DFT results

PdNiPt₂Fe₈ in No. 12 by mBEEF → total magnetic moment per atom 2.08 μ_B/atom
Pd₃Ta₂ in No. 139, (110) surface plane, 7.9 Å film by r²SCAN → computed E_gap 0.00 eV
Mo₂TaTi in No. 99 by HISS → mean density of states in a window of roughly ±0.2 eV centred on E_F 0.802 states/eV per atom, average Fermi velocity 5.058 10⁵ m/s
CuPtTe₄ in No. 10, neutral Cu-site vacancy, 48-atom cell, from the pure elements by PET-MAD-S 1.6 (machine-learned potential) → formation enthalpy 0.67 eV
Cs2NiCl5 in I4mm by GGA-PBEsol → effective mass of electrons 1.88 mₑ
NiIrRa₂O₆ in No. 225, neutral native Ni interstitial, 30-atom cell, from the pure elements by HSE (remark: doubtful: it includes the strain energy of another functional's geometry) → formation enthalpy 0.92 eV
InNi₂Mg in No. 194, (101̄0) surface plane, 11.1 Å film by optB86b-vdW → E_vac − E_F 4.62 eV
Ti₃SrBa₂O₉ in No. 8, Ca atom occupying a Ba lattice site, 1 in 4 by DD-RSH-CAM → computed maximum bandgap in the neighbourhood of the Fermi energy 4.371 eV, computed ε(lowest unoccupied) − ε(highest occupied) 4.371 eV
Pt₆Y₂P in No. 166, (0001) surface plane, 5.7 Å film by HSE03 (remark: doubtful: it includes the strain energy of another functional's geometry) → γ_surf 1.02 J m⁻²
CuFeSb, (11-20) film, about 8 Å thick, with Pd for the outermost Cu by r²SCAN → mean density of states in a window of roughly ±0.2 eV centred on E_F 0.565 states/eV per atom, spin polarization near the Fermi level -14.64 %, maximum local spin moment 3.215 μB
Sn₆Pb₂Se₇S in No. 8 by r²SCANh (remark: doubtful: it includes the strain energy of another functional's geometry) → mixing energy relative to PbSn₃S₄ and PbSn₃Se₄ in the Pm structure 1.229 meV per atom
MgPt2Al in P4/mmm, (110) surface, 10.2 Å film by GGA-PBEsol → mean density of states in a window of roughly ±0.2 eV centred on E_F 0.393 states/eV per atom
Zn₄LaMg₂ in No. 139 by r²SCAN → lattice constant a 6.958 Å, cell length c 5.598 Å
B2 CoSi, Cu atom occupying a Si lattice site, 1 in 16 by PBEsol+DMFT → maximum long-time d-shell magnetic moment in the paramagnetic phase 0.270 μB, maximum instantaneous local moment of a d shell 1.324 μB
MoW₂NbB₄ in No. 38, Ga atom occupying a B lattice site (site 1 of 3), 1 in 12 by r²SCAN (remark: doubtful: two programs disagree under PBEsol) → substitutional energy 3.03 eV
ZnMgSe₂ in No. 31, (100) surface plane, 10.2 Å film by vdW-DF-cx → γ_surf 0.60 J m⁻²
CoNi2Se4 in C2/m, (001) surface, 10.6 Å film by r²SCAN → E_vac − E_F 5.35 eV
B2 PdCu in Pm-3m, Re substituting for Pd, 1 in 16 by GGA-PBEsol → substitutional energy 1.93 eV
InAuMgCa in No. 36, (010) surface plane, 5.2 Å film by r²SCAN → mean nearest-neighbour distance 2.813 Å, distance between the top and bottom atomic planes of the slab 3.925 Å, min. internuclear distance 2.721 Å
Mg₆Si₂SO in No. 12 by MACE-MPA-0 (machine-learned potential) → Debye temperature (elastic) 295.2 K
CoBaTe₂O₈ in No. 12, (100) surface plane, 8.4 Å film by HSE → computed E_gap 2.47 eV
RbTbZnTe3 in Cmcm, neutral Zn vacancy, 36-atom cell by BEEF-vdW (remark: not the ground state; doubtful) → net μ_spin per cell 34.33 μB, maximum local spin moment 5.666 μB
Pt₂MnTa in No. 139, (100) surface plane, 3.9 Å film by r²SCAN → E_vac − E_F 4.73 eV
AlZnNi₄ in No. 12, (100) surface plane, 15.3 Å film by r²SCAN → γ_surf 2.39 J m⁻²